First-principles data

Zr₂Nb₂CN₃ (space group No. 65) / MS-B86bl / density of states within about 0.2 eV of the Fermi level 0.344 states/eV per atom
Sc3N2 (space group R-3m) / LDA / density of states within about 0.2 eV of the Fermi level 0.595 states/eV per atom
L12 NbIr₃ / OFR2 / density of states within about 0.2 eV of the Fermi level 0.380 states/eV per atom / mean Fermi velocity 6.249 10⁵ m/s
NbMoN₂ (space group No. 26) / AM05 / density of states within about 0.2 eV of the Fermi level 0.393 states/eV per atom
Hf₃CP₂ (space group No. 71) / r2SCAN / density of states within about 0.2 eV of the Fermi level 0.330 states/eV per atom
FrNiH (space group No. 63) / r2SCAN / density of states within about 0.2 eV of the Fermi level 0.357 states/eV per atom
MgAgZn (space group No. 187) / vdW-DF3-opt2 / density of states within about 0.2 eV of the Fermi level 0.275 states/eV per atom / mean Fermi velocity 10.69 10⁵ m/s
HfCrPt₄ (space group No. 47) / r2SCAN (remark: not the ground state) / density of states within about 0.2 eV of the Fermi level 0.694 states/eV per atom / spin polarisation near the Fermi level 36.05 % / largest spin moment on one atom 3.054 μB
SrZn₂PtGe (space group No. 107) / PBEsol / density of states within about 0.2 eV of the Fermi level 0.392 states/eV per atom / shear modulus (Hill average) 30.63 GPa / Young's modulus (Hill average) 81.70 GPa / elastic constant C11 132.3 GPa / elastic constant C12 29.76 GPa / elastic constant C13 74.32 GPa
HfTiSi (space group P4/nmm), +2.4% uniaxial strain along [110], other dimensions held / LDA / density of states within about 0.2 eV of the Fermi level 0.803 states/eV per atom / energy relative to the unstrained cell 7.146 meV/atom / uniaxial stress, positive in tension 6.074 GPa
Rh₃Si (space group No. 140) / PBEsol / density of states within about 0.2 eV of the Fermi level 0.828 states/eV per atom / shear modulus (Hill average) 102.1 GPa / Young's modulus (Hill average) 271.7 GPa / elastic constant C11 407.1 GPa / elastic constant C12 177.5 GPa / elastic constant C13 202.3 GPa
ZrTi₂Se₆ (space group No. 148), (0001) biaxial strain, ε = +4.5% / optB88-vdW / density of states within about 0.2 eV of the Fermi level 0.374 states/eV per atom / energy relative to the unstrained cell 33.59 meV/atom / mean in-plane stress, positive in tension 4.825 GPa